Computed values

With r2SCAN+SOC, we obtain for Se substituting for C in V2GaC [P63/mmc] (1 in 8) (remark: doubtful: it includes the strain energy of another functional's geometry) an energy of substitution of 4.1 eV.
Calculations on Zn(Al) (site 2 of 3) in orthorhombic intermetallic FeAl6 [No. 63] (substituted fraction x = 1/24) with optB88-vdW (remark: doubtful: it includes the strain energy of another functional's geometry) yield an energy of substitution of 0.0 eV.
With DFT-HSE06, we obtain for Cu(Pd) (5-fold site) in orthorhombic LaPPd2Sb [No. 67] (substituted fraction x = 1/12) an energy of substitution of 1.2 eV.
Calculations on Si(Ga) in cubic ordered In0.75Ga0.25Bi [No. 215] (substituted fraction x = 1/4) with DFT-r2SCAN yield an energy of substitution of 1.1 eV.